crystal; space group; functional; result
La5RhBi2; Pnma; r2SCAN+rVV10; "closest La–Rh contact distance 2.83 angstrom; closest La–Bi contact distance 3.34 angstrom"
Au2 Ge2 Nd1; I4/mmm, #139; r2SCAN; "d_NN(Ge–Ge) 2.44 angstrom; closest Au–Ge contact distance 2.61 angstrom; closest Nd–Ge contact distance 3.34 angstrom"
Cl2 O2 Pm1 Sm1; P4mm, #99; r2SCAN; "closest Sm–O contact distance 2.31 angstrom; closest Pm–O contact distance 2.32 angstrom; closest Pm–Cl contact distance 3.08 angstrom; closest Sm–Cl contact distance 3.08 angstrom"
Mg1 Ta1 Zr1; Cmme, #67; r2SCAN; "d_NN(Ta–Ta) 2.78 angstrom; closest Zr–Ta contact distance 2.92 angstrom; d_NN(Mg–Mg) 2.99 angstrom"
N8 Na4 Pd1 U3; C2/m, #12; r2SCAN; "closest U–N contact distance 2.09 angstrom; closest Pd–N contact distance 2.18 angstrom; closest Na–N contact distance 2.37 angstrom"
TaRuRhIr; Pmmm; r2SCAN; "closest Rh–Ir contact distance 2.74 angstrom; closest Ta–Ru contact distance 2.74 angstrom"
As1 Fe1 O4; Pmn2_1, #31; r2SCAN+U; "closest As–O contact distance 1.65 angstrom; closest Fe–O contact distance 1.96 angstrom"
H2 Mg1 O7 P2; C2/c, #15; r2SCAN; "closest H–O contact distance 1.01 angstrom; closest P–O contact distance 1.48 angstrom; closest Mg–O contact distance 1.98 angstrom"
F8 Gd2 Sr1; C2/m, #12; r2SCAN; "closest Gd–F contact distance 2.28 angstrom; closest Sr–F contact distance 2.53 angstrom"
Ba4TeSeI2; P2/m; r2SCAN+rVV10; "closest Ba–Se contact distance 3.26 angstrom; closest Ba–Te contact distance 3.38 angstrom; closest Ba–I contact distance 3.50 angstrom"
YPd4P2; Cmmm; r2SCAN; "d_NN(P–P) 2.22 angstrom; closest Pd–P contact distance 2.36 angstrom; closest Y–Pd contact distance 3.03 angstrom"
Zr2IrSi2; Immm; r2SCAN; "closest Ir–Si contact distance 2.39 angstrom; closest Zr–Si contact distance 2.82 angstrom"